DFT results

Task: estimate the ωB97M-V//ωB97X-D3(BJ) result for the gas-phase dissociative electron attachment e⁻ + MgCpCl → MgCp + Cl⁻ (remark: not checked against measurements).
Answer: E_th (thermochemical, 0 K) 1.40 eV

Q: What does r2SCAN+rVV10 give for interstitial Ti inside the layer in free-standing monolayer TiS3?
A: The stable charge state at midgap Fermi level is 1 e.

Task: estimate the transition-state theory on rev-vdW-DF2//r2SCAN+rVV10 result for the reaction Si3H8(g) → Si3H7* + H* (dissociative adsorption) at neighbouring atoms of two dimers in one row (bare Ge and bare Ge) on clean germanium (001) surface with a 2×1 reconstruction (2.56 nm² simulation cell) (remark: r2SCAN+rVV10 missed its lab check on barriers).
Answer: log10 r (r in s⁻¹ per free site), from the gas phase at 1 Torr and 300 °C 0.6, log10 r (r in s⁻¹ per free site), from the gas phase at 1 Torr and 400 °C 0.5, log10 r (r in s⁻¹ per free site), from the gas phase at 1 Torr and 500 °C 0.4, log10 of the surface reaction rate constant in s⁻¹, starting from the adsorbed state, at 300 °C 9.1, log10 of the surface reaction rate constant in s⁻¹, starting from the adsorbed state, at 400 °C 9.6 and log10 of the surface reaction rate constant in s⁻¹, starting from the adsorbed state, at 500 °C 10.0

Task: estimate the HSE06 result for vanadium (V, which isn't a vacancy) on Ti's site in tetragonal SrTiO3 in I4/mcm (net spin 0 μB at charge +1 and 1 μB at charge 0) (remark: depends on the cell's size; may include a distortion of the host itself).
Answer: (+/0) donor level above the valence band 1.94 eV and (+/0) donor level below the conduction band 1.41 eV

Q: What does r2SCAN give for (111) cleavage through a layer of substitutional Cu on Rh sites in Rh in #225 (copper sheet concentration 4.0/nm², equivalent to 1 in every 4 primitive planar cells, neutral supercell, split at an interlayer distance of 2.19 Å) (remark: r2SCAN probably overstates the clean faces' magnetism)?
A: The traction at a rigid opening displacement of 0.25 Å is 27.4 GPa, the traction at a rigid opening displacement of 0.45 Å is 32.6 GPa, the traction at a rigid opening displacement of 0.65 Å is 30.7 GPa, the traction at a rigid opening displacement of 0.9 Å is 25.3 GPa, the traction at a rigid opening displacement of 1.4 Å is 14.3 GPa and the traction at a rigid opening displacement of 2.2 Å is 4.80 GPa.

Task: estimate the r2SCAN+rVV10 result for substoichiometric polar Pca2_1 ZrO2 with uncompensated oxygen vacancies occupying 1.56% of the O sublattice (lattice-matched to the (111) plane of the polar phase at 0% biaxial strain, in its own lowest-energy orientation, Zr32O63 supercell).
Answer: mean net Bader charge of Zr 2.65 e and mean net Bader charge of O -1.35 e

Task: estimate the r2SCAN on HSE06 geometries result for aluminum-site silicon adjacent to aluminum-site germanium in corundum (Al2O3) (charge +1, spin 1/2, about C1 symmetry, nucleus: O with 3 Al at 1.85 to 1.98 Å and 1 Ge at 1.95 Å, 1.95 Å from the atom with the most spin) (remark: this charge is never the stable one).
Answer: C_Q(¹⁷O) 2.72 MHz and Voronoi spin population of the atom 0.127 electrons

Q: What does r2SCAN give for magnesium-site titanium adjacent to oxygen-site fluorine in MgO in #225 (most favourable atomic arrangement for each defect charge) (remark: the pair may not be bound; the supercell may bias an open shell's anisotropy; not checked against measurements)?
A: The lowest principal value of the force dipole tensor at defect charge q = +2, Fermi level at the top of the valence band (positive when it dilates the crystal) is 5.3 eV, the intermediate principal double-force moment of the defect (elastic dipole, positive = expansive), charge +2, Fermi level at the top of the valence band is 6.9 eV and the maximum eigenvalue of the elastic dipole tensor P_ij for q = +2 and E_F = E_VBM (positive = expansive) is 7.4 eV.

Task: estimate the rev-vdW-DF2 result for the reaction Ti(NH3)CpCl* → Ti(NH2)CpCl* + H* on N/Ti-terminated TiN(100) (remark: this method missed its lab check).
Answer: transition-state energy relative to the adsorbed reactant 0.39 eV

Task: estimate the rev-vdW-DF2 result for the band of the C-C stretch of CH bonded to two C and Ru (mixed with the bend of CH bonded to two C and Ru; the highest in wavenumber of 4 such; one mode per cell) at the reacting site after the step C5H5* → C5H4* + H* (earlier: Cp is adsorbed alone) on bare ruthenium (0001) substrate (slab model with a cell area of 1.0 nm²) (remark: such values missed their lab check in r2SCAN+rVV10; the product may have lower forms).
Answer: wave number (harmonic) 1354 1/cm

Q: What does r2SCAN+rVV10 give for the reaction In(OCH3)* + F* + Si(CH3)3(OCH3)(g) → In(OCH3)2* + SiF(CH3)3(g) at a top In atom (originally bonded to 3 O and 3 F) on fluorinated (111) surface of cubic bixbyite In2O3, 3.4 F atoms/nm² (in-plane supercell area: 1.78 nm2) (remark: not checked against measurements)?
A: The ligand-uptake reaction energy is -0.40 eV.

Q: What does TASK give for V_Ge near the interface of a pseudomorphic Ge film on Si(001) (8.0 Å into the Ge from interface 1, Ge coordination 4) (remark: one site in one model; the same calculation in HSE06 missed its lab check)?
A: The -1/-2 CTL with respect to the VBM of Ge is 0.24 eV.